Simulation summary

compound  symmetry  case  method  remark  highest zone-center phonon [cm⁻¹]
Rb3KI4  Cmmm  -1% biaxial strain in the (001) plane  r2SCAN+D3(BJ)-ATM  without LO-TO splitting  110
CsVCl6  F-43m, #216  -  r2SCAN  without LO-TO splitting  343
ScZrZn6  P-6m2, #187  -  MACE-MPA-0 (machine-learned potential)  without LO-TO splitting  194
SrRhSi  P4/nmm, #129  cell parameters taken from SrCoSi  r2SCAN  without LO-TO splitting  393
CsGeSbCl6  P312, #149  -  r2SCAN  without LO-TO splitting  245
Hg3SeTe2  I-4m2, #119  -  r2SCAN  without LO-TO splitting  147
MgTi4AlC2  P-6m2, #187  -  MACE-MPA-0 (machine-learned potential)  without LO-TO splitting  550
HfAuCuZn  F-43m, #216  -  HSE06  without LO-TO splitting  154
Ca4CdAs  P4/mmm, #123  -  BEEF-vdW  without LO-TO splitting  181
FeCo2Zn  Fm-3m, #225  -  r2SCAN  without LO-TO splitting  273
ZrTi3Si4  Cm, #8  +1% uniaxial deformation along [100]  MACE-MPA-0 (machine-learned potential)  without LO-TO splitting  419
Cs2KInBr4  P2/m, #10  under an applied pressure of 6 GPa  r2SCAN  without LO-TO splitting  188